## amorphous InGaZnO4 of low density (4.75 g/cm³), In atom (bonded to 5 O at 2.05 to 2.37 Å), defect-free, quenched sample 2
HSE06 on r2SCAN geometries results
remark: such values missed their lab check, which had only other elements; a learned potential made the glass
¹¹⁵In NQCC (C_Q): 143 MHz

## In2O3 with an amorphous structure, In atom (bonded to 5 O; 3.32 Å from the defect) at interstitial H (charge +1; as a hydroxyl; nearest metals In at 2.7 Å, In at 2.7 Å, In at 2.8 Å, In at 3.1 Å and In at 3.3 Å)
HSE06 on r2SCAN geometries results
remark: such values missed their lab check, which had only other elements; a learned potential made the glass; includes a lasting rearrangement of the glass
¹¹⁵In NQCC (C_Q): 375 MHz

## a-In–Ga–Zn–O with cation ratio In:Ga:Zn = 5:1:6, In atom (bonded to 6 O at 2.13 to 2.26 Å), defect-free, quenched sample 4
r2SCAN with semicore states results
remark: such values missed their lab check, which had only other elements; a learned potential made the glass
¹¹⁵In NQCC (C_Q): 189 MHz

## a-In–Ga–Zn–O with cation ratio In:Ga:Zn = 4:2:3, In atom (bonded to 5 O; to 6 O without the defect; 2.31 Å from the defect) at an O vacancy (charge +2; the missing O was bonded to 2 In and 2 Ga; nearest metals Ga at 2.3 Å, In at 2.3 Å, Ga at 2.6 Å, In at 2.6 Å and In at 3.4 Å)
LAK on r2SCAN geometries results
remark: such values missed their lab check, which had only other elements; a learned potential made the glass
¹¹⁵In NQCC (C_Q): -99 MHz

## a-In–Ga–Zn–O with cation ratio In:Ga:Zn = 3:1:2, In atom (bonded to 6 O at 2.12 to 2.30 Å), defect-free, quenched sample 4
r2SCAN with semicore states results
remark: such values missed their lab check, which had only other elements; a learned potential made the glass
¹¹⁵In NQCC (C_Q): -88 MHz

## a-In–Ga–Zn–O with cation ratio In:Ga:Zn = 4:1:1, In atom (bonded to 6 O; 3.74 Å from the defect) at interstitial H (charge -1; as a hydroxyl; nearest metals Ga at 2.5 Å, In at 2.6 Å, In at 2.7 Å, Ga at 2.8 Å and In at 3.1 Å)
r2SCAN results
remark: such values missed their lab check, which had only other elements; a learned potential made the glass; metals trap two of the electrons, and in HSE06 such forms are almost never as stable as charge +1; includes a lasting rearrangement of the glass
¹¹⁵In NQCC (C_Q): 152 MHz
quadrupolar asymmetry parameter η_Q: 0.22

## amorphous indium gallium oxide with an atomic In:Ga ratio of 3:1, In atom (bonded to 6 O; 3.79 Å from the defect) at interstitial H (charge +1; as a hydroxyl; nearest metals In at 2.4 Å, Ga at 2.7 Å, In at 2.7 Å, In at 2.8 Å and In at 2.9 Å)
HSE06 on r2SCAN geometries results
remark: such values missed their lab check, which had only other elements; a learned potential made the glass
¹¹⁵In NQCC (C_Q): 159 MHz

## a-In–Ga–Zn–O with cation ratio In:Ga:Zn = 2:1:1, In atom (bonded to 5 O; 3.20 Å from the defect) at interstitial H (charge +1; as a hydroxyl; nearest metals Zn at 2.6 Å, In at 2.6 Å, In at 2.6 Å, Zn at 3.0 Å and Ga at 3.0 Å)
LAK on r2SCAN geometries results
remark: such values missed their lab check, which had only other elements; a learned potential made the glass
¹¹⁵In NQCC (C_Q): -312 MHz

## a-In–Ga–Zn–O with cation ratio In:Ga:Zn = 3:1:1, In atom (bonded to 6 O; 2.60 Å from the defect) at interstitial H (charge +1; as a hydroxyl; nearest metals In at 2.6 Å, In at 2.6 Å, In at 2.8 Å, In at 2.9 Å and In at 3.1 Å)
r2SCAN results
remark: such values missed their lab check, which had only other elements; a learned potential made the glass
¹¹⁵In NQCC (C_Q): 142 MHz
quadrupolar asymmetry parameter η_Q: 0.71

## amorphous indium gallium oxide with an atomic In:Ga ratio of 1:1, In atom (with a share of the trapped electrons; neighbours O at 2.08, 2.11 and 2.26 Å; nearest metal Ga at 2.65 Å; 3.22 Å from the defect) at interstitial H (charge -1; as a hydroxyl; nearest metals Ga at 2.5 Å, Ga at 2.5 Å, Ga at 2.5 Å, In at 2.5 Å and Ga at 3.1 Å)
r2SCAN results
remark: such values missed their lab check, which had only other elements; a learned potential made the glass; metals trap two of the electrons, and in HSE06 such forms are almost never as stable as charge +1; includes a lasting rearrangement of the glass
¹¹⁵In NQCC (C_Q): -413 MHz
quadrupolar asymmetry parameter η_Q: 0.82

## amorphous In-Ga-Zn oxide (In:Ga:Zn = 10:1:1), In atom (bonded to 6 O; 3.23 Å from the defect) at an O vacancy holding one H (charge -1; as H on metal; the missing O was bonded to 3 In and 1 Zn; nearest metals In at 1.7 Å, In at 2.0 Å, In at 2.3 Å, In at 3.5 Å and In at 3.9 Å)
r2SCAN results
remark: such values missed their lab check, which had only other elements; a learned potential made the glass; it may ionize in a larger cell; metals trap two of the electrons, and in HSE06 such forms are almost never as stable as charge +1
¹¹⁵In NQCC (C_Q): -182 MHz
quadrupolar asymmetry parameter η_Q: 0.30

## a-In–Ga–Zn–O with cation ratio In:Ga:Zn = 5:1:3, In atom (bonded to 5 O; 3.98 Å from the defect) at an O vacancy (charge 0; the missing O was bonded to 1 Ga and 2 Zn; nearest metals Ga at 1.6 Å, Zn at 1.7 Å, Zn at 1.7 Å, Zn at 3.0 Å and Zn at 3.2 Å)
r2SCAN results
remark: such values missed their lab check, which had only other elements; a learned potential made the glass
¹¹⁵In NQCC (C_Q): -204 MHz
quadrupolar asymmetry parameter η_Q: 0.52

## a-In–Ga–Zn–O with cation ratio In:Ga:Zn = 3:2:1, In atom (bonded to 6 O at 2.12 to 2.28 Å), defect-free, quenched sample 2
r2SCAN results
remark: such values missed their lab check, which had only other elements; a learned potential made the glass; the sign means little, as η is near 1
¹¹⁵In NQCC (C_Q): 141 MHz
quadrupolar asymmetry parameter η_Q: 0.97

## a-In–Ga–Zn–O with cation ratio In:Ga:Zn = 2:1:2, In atom (bonded to 5 O at 2.04 to 2.36 Å), defect-free, quenched sample 3
r2SCAN results
remark: such values missed their lab check, which had only other elements; a learned potential made the glass
¹¹⁵In NQCC (C_Q): -193 MHz
quadrupolar asymmetry parameter η_Q: 0.47

## amorphous indium zinc oxide with an atomic In:Zn ratio of 1:1, In atom (bonded to 5 O; 2.96 Å from the defect) at interstitial H (charge -1; as H on metal; nearest metals Zn at 1.7 Å, In at 1.8 Å, Zn at 2.7 Å, Zn at 2.8 Å and Zn at 2.8 Å)
HSE06 on r2SCAN geometries results
remark: such values missed their lab check, which had only other elements; a learned potential made the glass; usually not the lowest form at this charge
¹¹⁵In NQCC (C_Q): -231 MHz